Computed values

Task: estimate the r2SCAN meta-GGA result for a strontium dopant on a cesium site (Sr(Cs)) in PdKCsH4 in I-4m2 (sublattice concentration 1/4).
Answer: substitutional energy -0.70 eV

Q: What does r2SCAN meta-GGA give for Al4InP2As3 in Cm?
A: The mh* (harmonic average over directions) is 0.302 m_0.

Task: estimate the r2SCAN meta-GGA result for a neutral missing palladium atom (v(Pd)) (site 3 of 3) in Cu3Pd5 in Cmmm (32 atoms per supercell).
Answer: DOS near EF (about ±0.4 eV) 0.856 states/eV per atom

Q: What does HSE06 hybrid DFT give for the (110) surface of PbS2 in Pa-3 (9.7 Å film)?
A: The valence band maximum below the vacuum level is 4.96 eV.

Q: What does DFT (PBEsol) give for In3PtY4(110) surface in P4/mmm (10.0-Å-thick slab)?
A: The calculated E_gap is 0.00 eV.

Q: What does mBJ give for RuSrP2O8 in C2/m?
A: The largest single-site spin moment (m_max) is 1.545 μB.

Task: estimate the r2SCAN meta-GGA result for K9Ba9Sb8Te in R3m (far pair).
Answer: energy change ΔE on forming the pair from isolated defects 0.124 eV

Task: estimate the DFT-LDA result for a neutral missing tungsten atom (v(W)) in NbW2TiSe8 in P-6m2 (36 atoms per supercell).
Answer: DOS near EF (about ±0.4 eV) 0.584 states/eV per atom

Task: estimate the DFT (PBEsol) result for Ag3CdPt in Cm.
Answer: volume per atom 16.7 Å3/atom

Q: What does DFT (PBEsol) give for a (0001) film of HfPd3 (about 12 Å thick, with Ag for the outermost Pd)?
A: The workfunction is 4.82 eV.

Q: What does DFT (PBEsol) give for Zr7P4 in P-1?
A: The DOS near EF (about ±0.4 eV) is 0.694 states/eV per atom.

Q: What does MACE-MPA-0 (machine-learned potential) give for ZnRhFeTa in F-43m?
A: The shear modulus (VRH average) is 66.27 GPa, the Young's modulus E in the Hill approximation is 180.9 GPa, the elastic stiffness c11 is 268.1 GPa, the elastic stiffness c12 is 200.7 GPa, the elastic stiffness c44 is 104.0 GPa and the Voigt-Reuss-Hill Poisson ratio ν_VRH is 0.365.

Task: estimate the r2SCAN+SOC result for Rh4Ir5(001) surface in Immm (11.4-Å-thick slab) (remark: doubtful: it includes the strain energy of another functional's geometry).
Answer: E_surf 3.02 J m-2

Task: estimate the r2SCAN meta-GGA result for Ag2BeSiTe3Se in P1.
Answer: strong optical absorption onset E_onset at 10 μm⁻¹ 2.113 eV, reflectance at 589 nm 35.00 %, index of refraction at 589 nm 3.843, Im(ñ) at 589 nm 0.439, index of refraction at 193 nm 1.756 and Im(ñ) at 193 nm 2.003

Q: What does DFT (PBEsol) give for Al4FeMn(101) surface in P4/mmm (11.3-Å-thick slab) (remark: doubtful)?
A: The mean nearest-neighbour (NN) spacing is 2.487 Å, the distance between the top and bottom atomic planes of the slab is 10.39 Å and the minimum nearest-neighbour distance is 2.427 Å.

Q: What does DFT (PBEsol) give for a neutral zinc self-interstitial (Zn(i)) in Ga3Zn8Sr3 in P-1 (28 atoms per supercell)?
A: The DOS near EF (about ±0.4 eV) is 0.398 states/eV per atom.